DFT results

MgZnHfTiN4 (#10) was studied in DD-RSH-CAM, where its calculated band gap equals 2.06 eV. YLuV2Se8 (#82) was studied in HSE06, where its calculated band gap equals 0.85 eV. niobium(III) nitride (#109) (+1.2% biaxial strain in the (001) plane) was studied in mBJ, where its calculated band gap equals 0.52 eV. In experiments on unstrained NbN (phase not stated), the band gap is 0 eV (a metal, no gap). Within HSE03, CsAg5Bi2 (#156) is found to have a calculated band gap of 0.00 eV.